* Mg2SrBa3S6 (Cm, #8): r2SCAN meta-GGA mean electron mass 0.47 m_e
* Li5PO (P4/mmm, #123): r2SCAN meta-GGA density 1.752 g/cm³, mean distance to the nearest neighbour 2.267 Å, lattice constant a 3.722 Å, lattice constant c 5.587 Å, mean distance from the O site to its 8 nearest neighbours 2.173 Å